Calculated properties

Ba3VO5 (I4/mcm), neutral Ba vacancy (10-fold site), 36-atom cell
functional: PBEsol+DMFT
largest paramagnetic-state d-shell local moment at long times: 0.969 μB
largest instantaneous d-shell moment m_inst: 1.582 μB

Sc3NiAl5 (#189), (10-10) slab, 5.8 Å thick layer
functional: PBEsol+DMFT
largest paramagnetic-state d-shell local moment at long times: 0.056 μB
largest instantaneous d-shell moment m_inst: 0.996 μB
m*/m_band: 1.016

lacunar spinel V4GaSe8 (F-43m), (001) surface, 5.0 Å film
functional: PBEsol+DMFT
largest paramagnetic-state d-shell local moment at long times: 1.042 μB
largest instantaneous d-shell moment m_inst: 2.030 μB
m*/m_band: 2.519

HfTa2Mn3, (110) film, about 9 Å thick, with Re for the outermost Mn
functional: PBEsol+DMFT
largest paramagnetic-state d-shell local moment at long times: 0.306 μB
largest instantaneous d-shell moment m_inst: 1.843 μB
m*/m_band: 1.145

L12 CoPt3
functional: PBEsol+DMFT
largest paramagnetic-state d-shell local moment at long times: 1.673 μB
largest instantaneous d-shell moment m_inst: 1.952 μB

PdAgSn4 (#123), (101) slab, 7.6 Å thick layer
functional: PBEsol+DMFT
largest paramagnetic-state d-shell local moment at long times: 0.021 μB
largest instantaneous d-shell moment m_inst: 0.703 μB
m*/m_band: 1.003

Ti4CSb2 (I4/mmm), (001) surface, 14.0 Å film
functional: PBEsol+DMFT
largest paramagnetic-state d-shell local moment at long times: 0.399 μB
largest instantaneous d-shell moment m_inst: 1.677 μB
m*/m_band: 1.309

Fe2B (iron hemiboride) (#140), Mg dopant on a Fe site (MgFe), 1 out of 16
functional: PBEsol+DMFT
largest paramagnetic-state d-shell local moment at long times: 0.968 μB
largest instantaneous d-shell moment m_inst: 1.968 μB

CoAsS (cobalt arsenic sulfide) (#31), (010) slab, 4.5 Å thick layer
functional: PBEsol+DMFT
largest paramagnetic-state d-shell local moment at long times: 0.392 μB
largest instantaneous d-shell moment m_inst: 1.438 μB
m*/m_band: 1.729

Mn3Co (#123), Ni dopant on a Co site (NiCo), 1 out of 8
functional: PBEsol+DMFT
largest paramagnetic-state d-shell local moment at long times: 3.304 μB
largest instantaneous d-shell moment m_inst: 3.524 μB

LaCoBC (#129)
functional: PBEsol+DMFT
largest paramagnetic-state d-shell local moment at long times: 0.539 μB
largest instantaneous d-shell moment m_inst: 1.489 μB
m*/m_band: 1.742

corundum-type titanium sesquioxide (#167)
functional: PBEsol+DMFT
largest paramagnetic-state d-shell local moment at long times: 0.140 μB
largest instantaneous d-shell moment m_inst: 1.329 μB